Computed values

DD-PBE0 on HSE06 geometries run on wurtzite aluminium nitride [#186], silicon replacing aluminum neighboring oxygen replacing nitrogen, charge +1, spin 1/2, about Cs symmetry, nucleus: Al with 1 O at 1.82 Å and 3 N at 1.86 to 1.89 Å, 3.35 Å from the atom with the most spin, mean of 2 alike (remark: this charge is never the stable one; the isotropic part lacks core polarization) finished: isotropic ²⁷Al hyperfine coupling a = -4.36 MHz, axial ²⁷Al hyperfine coupling b (A∥ = a + 2b) = 0.88 MHz